C13H19BO3 [P-1]; r2SCAN+rVV10 shifted to the HSE06 gap; index of refraction at 589 nm for light polarized 41° from the c-axis: 1.55; index of refraction at 589 nm for light polarized 52° from the c-axis: 1.76; n(589 nm) at 35° from the b axis: 1.80
GaMo4Se8 [Imm2, no. 44]; r2SCAN shifted to the HSE06 gap; n (E ∥ a, λ = 589 nm): 4.09; n (E ∥ b, λ = 589 nm): 4.04; n (E ∥ c, λ = 589 nm): 3.98
C8H14CuN4O8 [P21/c]; r2SCAN+rVV10 shifted to the HSE06 gap; index of refraction at 589 nm for light polarized 47° from the c-axis: 1.47; n (E ∥ b, λ = 589 nm): 1.69; 589 nm refractive index along an indicatrix axis inclined at 29° to a: 1.75
KS2F9 [P-1]; r2SCAN+rVV10 shifted to the HSE06 gap; 589 nm refractive index along an indicatrix axis inclined at 18° to a: 1.49; index of refraction at 589 nm for light polarized 19° from the c-axis: 1.54; n(589 nm) at 34° from the b axis: 1.58
Li2AgRhF8 [Cmmm, no. 65]; r2SCAN shifted to the HSE06 gap; n (E ∥ a, λ = 589 nm): 2.38; n (E ∥ b, λ = 589 nm): 1.83; n (E ∥ c, λ = 589 nm): 2.04
Na3Bi2InS6 [C2/m, no. 12]; r2SCAN shifted to the HSE06 gap with spin–orbit coupling; n(589 nm, E ⊥ ab): 2.99; n (E ∥ a, λ = 589 nm): 3.45; n (E ∥ b, λ = 589 nm): 3.46
C16H13NO5 [P-1, no. 2]; r2SCAN+rVV10 shifted to the HSE06 gap; 589 nm refractive index along an indicatrix axis inclined at 43° to a: 1.71; index of refraction at 589 nm for light polarized 21° from the c-axis: 2.02; 589 nm refractive index along an indicatrix axis inclined at 54° to a: 2.91
TlCu3Se2 [C2/m, no. 12]; r2SCAN shifted to the HSE06 gap; n (E ∥ b, λ = 589 nm): 3.87; RI (589 nm, ⊥ bc plane): 4.00; n (E ∥ c, λ = 589 nm): 4.23
TlScTe2 [P63/mmc, no. 194]; r2SCAN+rVV10 shifted to the HSE06 gap; ordinary refractive index at 589 nm: 4.22; n (E ∥ c, λ = 589 nm): 3.86
CaMnZnH6 [P63/mmc, no. 194]; r2SCAN shifted to the HSE06 gap; ordinary refractive index at 589 nm: 3.30; n (E ∥ c, λ = 589 nm): 2.61
C8H10N4NiO6S2 [P-1, no. 2]; r2SCAN+rVV10 shifted to the HSE06 gap; n(589 nm) at 60° from the b axis: 1.59; 589 nm refractive index along an indicatrix axis inclined at 32° to a: 2.02; index of refraction at 589 nm for light polarized 45° from the c-axis: 2.09
Sr3MoN4 [Pmn21, no. 31]; r2SCAN shifted to the HSE06 gap; n (E ∥ a, λ = 589 nm): 2.40; n (E ∥ b, λ = 589 nm): 2.41; n (E ∥ c, λ = 589 nm): 2.35